Within r2SCAN+rVV10, planar-constrained layered-hexagonal Al₀.₇₅Sc₀.₂₅N:As (As on 2.08% of anion sites) (zero stress, one Al₃₆Sc₁₂N₄₇As special quasirandom structure (SQS)) is found to have a volume/cation of 21.65 Å3 and a ratio of lattice constants c/a of 1.268.

antipolar orthorhombic (Pbca) ZrO2 (clamped to the polar phase's (101) plane at -2% biaxial strain, in its own lowest orientation) was studied in r2SCAN+rVV10, where its volume/cation equals 33.00 Å3 and its mean biaxial stress (tension positive) equals -6.9 GPa.

polar orthorhombic (Pca21) HfO2 with Be on 3.12% of the cation sites and compensating vacancies on 1.56% of the O sites ((111) film at 0% biaxial strain, one quasi-random Hf31BeO63 cell, uniform polarization reversal with the polar and spacer layers swapping roles) was studied in r2SCAN+rVV10 (remark: another path to the same state is lower), where its transition-state cell volume normalized per cation site equals 34.51 Å3 and its calculated band gap Eg (at the transition state) equals 4.50 eV.

Within r2SCAN+rVV10, zinc blende Al0.67Sc0.33N with Mg on 2.08% of the cation sites and Si on 2.08% of the cation sites (stress-free, one quasi-random Al30Sc16SiMgN48 cell) is found to have a volume/cation of 23.28 Å3.

polar orthorhombic (Pca21) HfO2 with Y on 6.25% of the cation sites and Nb on 6.25% of the cation sites (clamped to the polar phase's (001) plane at -2% biaxial strain, in its own lowest orientation, one quasi-random Hf28Y2Nb2O64 cell) was studied in r2SCAN+rVV10, where its volume/cation equals 33.28 Å3 and its mean biaxial stress (tension positive) equals -0.7 GPa.

Within r2SCAN+rVV10, polar orthorhombic (Pca21) ZrO2 with Sc on 3.12% of the cation sites and H on 1.56% of the anion sites (stress-free, one quasi-random Zr31ScO63H cell) is found to have a volume/cation of 33.85 Å3 and an average polar anion displacement relative to the fluorite structure of 0.285 Å.

Within r2SCAN+rVV10, ZrO₂:(Sc,Cl) in the polar Pca2₁ phase, 6.25% cation-site Sc and 3.12% anion-site Cl (zero stress, one Zr₃₀Sc₂O₆₂Cl₂ special quasirandom structure (SQS)) is found to have a volume/cation of 34.39 Å3 and an average polar anion displacement relative to the fluorite structure of 0.300 Å.

Within r2SCAN+rVV10, polar orthorhombic (Pca21) HfO2 with Sc on 6.25% of the cation sites and compensating vacancies on 1.56% of the O sites ((001) film at +1% biaxial strain, one quasi-random Hf30Sc2O63 cell, uniform polarization reversal through the tetragonal structure) (remark: the tetragonal structure is distorted) is found to have a transition-state cell volume normalized per cation site of 33.72 Å3 and a calculated band gap Eg (at the transition state) of 4.44 eV.

polar orthorhombic (Pca21) Hf0.5Zr0.5O2 with La on 6.25% of the cation sites and H on 3.12% of the anion sites (stress-free, one quasi-random Hf15Zr15La2O62H2 cell) was studied in r2SCAN+rVV10, where its volume/cation equals 34.10 Å3 and its average polar anion displacement relative to the fluorite structure equals 0.281 Å.

Within r2SCAN+rVV10, non-polar orthorhombic (Pbcn) Hf0.5Zr0.5O2 with Ti on 12.5% of the cation sites (clamped to the polar phase's (111) plane at +2% biaxial strain, in its own lowest orientation, one quasi-random Hf14Zr14Ti4O64 cell) is found to have a volume/cation of 35.21 Å3 and a mean biaxial stress (tension positive) of 2.6 GPa.

Within r2SCAN+rVV10, wz-AlN:Mg,Si with 16.7% Mg and 16.7% Si as percentages of all cation sites ((0001) film under 0% biaxial strain, one quasirandom Al₃₂Mg₈Si₈N₄₈ supercell, lowest of the unconstrained polarization-reversal paths found, 48 f.u. reversed) is found to have a transition-state cell volume normalized per cation site of 21.26 Å3, a transition-state c/a ratio of 1.622 and a calculated band gap Eg (at the transition state) of 3.25 eV.

wz-AlN:Be,Ge with 8.33% Be and 8.33% Ge as percentages of all cation sites (0 GPa, one Al₄₀Be₄Ge₄N₄₈ quasirandom supercell, spatially uniform +P to −P switching through P6_3/mmc) was studied in r2SCAN+rVV10, where its transition-state cell volume normalized per cation site equals 19.28 Å3, its transition-state c/a ratio equals 1.298 and its calculated band gap Eg (at the transition state) equals 2.89 eV.

Within r2SCAN+rVV10, tetragonal (P42/nmc) Hf0.5Zr0.5O2 with Li on 6.25% of the cation sites and compensating vacancies on 4.69% of the O sites (stress-free, one quasi-random Hf15Zr15Li2O61 cell) (remark: the tetragonal cell is distorted, and is tetragonal only on average; nearer to cubic than to tetragonal) is found to have a volume/cation of 33.22 Å3.

the polar Pca2₁ phase of Hf₀.₂₅Zr₀.₇₅O₂ with 6.25 cat.% Gd and compensating vacancies on 1.56% of O sites (zero stress, single Zr₂₃Hf₇Gd₂O₆₃ SQS, homogeneous polarization switching via Pbcm, O ions crossing the cation planes) was studied in r2SCAN+rVV10 (remark: 4f levels left out), where its transition-state cell volume normalized per cation site equals 33.41 Å3 and its calculated band gap Eg (at the transition state) equals 3.82 eV.

wurtzite ZnO with Al on 12.5% of the cation sites and compensating vacancies on 6.25% of the cation sites (stress-free, one quasi-random Zn39Al6O48 cell, uniform polarization reversal through the layered hexagonal structure) was studied in r2SCAN+rVV10, where its transition-state cell volume normalized per cation site equals 21.77 Å3, its transition-state c/a ratio equals 1.306 and its calculated band gap Eg (at the transition state) equals 1.62 eV.

Within r2SCAN+rVV10, cation-codoped polar orthorhombic HfO₂ containing La (6.25% of cation sites) and Nb (6.25% of cation sites) ((001) thin film, in-plane biaxial strain +2%, one Hf₂₈La₂Nb₂O₆₄ quasirandom supercell, homogeneous ferroelectric switching along the polar/spacer layer-exchange path) is found to have a transition-state cell volume normalized per cation site of 35.17 Å3 and a calculated band gap Eg (at the transition state) of 3.60 eV.

Within r2SCAN+rVV10, the polar Pca2₁ phase of Hf₀.₅Zr₀.₅O₂ with 3.12 cat.% Zn and compensating vacancies on 1.56% of O sites ((001) thin film, in-plane biaxial strain -2%, one Zr₁₆Hf₁₅ZnO₆₃ quasirandom supercell, homogeneous ferroelectric switching along the polar/spacer layer-exchange path) is found to have a transition-state cell volume normalized per cation site of 32.61 Å3 and a calculated band gap Eg (at the transition state) of 4.18 eV.

antipolar Pbca-HfO₂ with 12.5% of the host cations replaced by lanthanum and 3.12% of the oxygen sites left vacant to compensate (Hf₂₈La₄O₆₂ SQS supercell, one configuration, matched to the polar phase's (001) plane at 0% biaxial strain, own lowest-energy orientation) was studied in r2SCAN+rVV10, where its volume/cation equals 34.44 Å3 and its mean biaxial stress (tension positive) equals 1.1 GPa.

Within r2SCAN+rVV10, layered hexagonal (held flat) Al0.67Sc0.33N with Y on 16.7% of the cation sites (clamped to the wurtzite phase's (0001) plane at -1% biaxial strain, one quasi-random Al24Sc16Y8N48 cell) is found to have a volume/cation of 22.95 Å3, a ratio of lattice constants c/a of 1.385 and a mean biaxial stress (tension positive) of -20.0 GPa.

the polar Pca2₁ phase of HfO₂ with 6.25 cat.% Lu and compensating vacancies on 1.56% of O sites ((111) thin film, in-plane biaxial strain 0%, one Hf₃₀Lu₂O₆₃ quasirandom supercell, homogeneous ferroelectric switching along the polar/spacer layer-exchange path) was studied in r2SCAN+rVV10, where its transition-state cell volume normalized per cation site equals 33.25 Å3 and its calculated band gap Eg (at the transition state) equals 4.29 eV.

the polar Pca2₁ phase of ZrO₂ with 6.25 cat.% Lu and compensating vacancies on 1.56% of O sites ((111) film, 0% biaxial strain, Zr₃₀Lu₂O₆₃ SQS cell, homogeneous polarization switching via Pbcm with O crossing the cation planes) was studied in r2SCAN+rVV10, where its transition-state cell volume normalized per cation site equals 33.56 Å3 and its calculated band gap Eg (at the transition state) equals 3.60 eV.

rocksalt-structured GaN with substitutional Fe at a cation fraction of 4.17% (zero stress, one Ga₄₆Fe₂N₄₈ special quasirandom structure (SQS)) was studied in r2SCAN+rVV10, where its volume/cation equals 18.69 Å3 and its M_tot per cell (spin only, FM start) equals 10 Bohr magnetons.

wurtzite ZnS with Cd on 8.33% of the cation sites (stress-free, one quasi-random Zn44Cd4S48 cell, lowest unconstrained path found for polarization reversal in 48 formula units) was studied in r2SCAN+rVV10, where its transition-state cell volume normalized per cation site equals 40.54 Å3, its transition-state c/a ratio equals 1.644 and its calculated band gap Eg (at the transition state) equals 2.63 eV.

Within r2SCAN+rVV10, wurtzite AlN with Zn on 4.17% of the cation sites and Ge on 4.17% of the cation sites (stress-free, one quasi-random Al44Zn2Ge2N48 cell, uniform polarization reversal through the layered hexagonal structure) is found to have a transition-state cell volume normalized per cation site of 19.72 Å3, a transition-state c/a ratio of 1.294 and a calculated band gap Eg (at the transition state) of 3.29 eV.